Simulation summary

ωB97M-V/SMD//B3LYP-D4 run on the first transition state in the aqueous oxidation of the Si-H bond of Si(CH3)3-H (a cluster model of hydrogen-rich SiC or SiCO) by HO2⁻, 3 further explicit waters, etchant at 1 mol/L, multistep oxidation; at this point: Si-O forms and H transfer finished: Si–H(leaving group) Wiberg bond index = 0.74, IAO-derived charge of the silicon center = 1.24 e, intrinsic atomic orbital (IAO) charge of the departing hydrogen = -0.30 e, Wiberg bond index of the forming Si–O bond = 0.19
ωB97M-V/SMD//B3LYP-D4 run on third transition state in the aqueous cleavage of the Si-H bond of Si(OSiH3)(SiH3)2-H (a cluster model of silicon's native oxide) by water (helped by H3PO4), 3 further explicit waters, etchant at 1 mol/L, associative path; at this point: Si-H breaks and 2 H transfers finished: Si–H(leaving group) Wiberg bond index = 0.41, IAO-derived charge of the silicon center = 0.87 e, intrinsic atomic orbital (IAO) charge of the departing hydrogen = -0.31 e
ωB97M-V/SMD//B3LYP-D4 run on second transition state in the aqueous oxidation of the Si-H bond of Si-H at a corner of a ten-atom cage cut from silicon and capped with H, as on a (111) face (a cluster model of silicon) by ClO⁻, 3 further explicit waters, etchant at 1 mol/L, multistep oxidation; at this point: H-O forms, Si-H breaks and O-Cl breaks finished: Si–H(leaving group) Wiberg bond index = 0.65, IAO-derived charge of the silicon center = 0.40 e, intrinsic atomic orbital (IAO) charge of the departing hydrogen = -0.09 e
ωB97M-V/SMD//B3LYP-D4 run on first intermediate in the aqueous cleavage of the Si-H bond of Si(SiH3)2(OH)-H (a cluster model of silicon) by OH⁻, 3 further explicit waters, etchant at 1 mol/L, associative path; at this point: adduct finished: Si–H(leaving group) Wiberg bond index = 0.89, IAO-derived charge of the silicon center = 0.75 e, intrinsic atomic orbital (IAO) charge of the departing hydrogen = -0.18 e
ωB97M-V/SMD//B3LYP-D4 run on first transition state in the aqueous cleavage of the Si-H bond of SiH2(SiH3)-H (a cluster model of silicon) by F⁻ with NH4⁺, 3 further explicit waters, etchant at 1 mol/L, its parts already together, associative path; at this point: Si-F forms finished: Si–H(leaving group) Wiberg bond index = 0.86, IAO-derived charge of the silicon center = 0.47 e, intrinsic atomic orbital (IAO) charge of the departing hydrogen = -0.23 e, Wiberg bond index of the forming Si–F bond = 0.14
ωB97M-V/SMD//B3LYP-D4 run on transition state in the aqueous oxidation of the Si-H bond of Si-H on the dimer of a nine-atom cage cut from Si(100) and capped with H (a cluster model of silicon) by peracetic acid with HF, 3 further explicit waters, etchant at 1 mol/L, its parts already together, one-step oxidation; at this point: Si-O forms, H-O forms, Si-H breaks, O-O breaks and 4 H transfers finished: Si–H(leaving group) Wiberg bond index = 0.66, IAO-derived charge of the silicon center = 0.38 e, intrinsic atomic orbital (IAO) charge of the departing hydrogen = -0.09 e, Wiberg bond index of the forming Si–O bond = 0.43